Within MACE-MPA-0 (machine-learned potential), Ti2CN (P-3m1) is found to have a mean atomic volume of 10 Å³ per atom.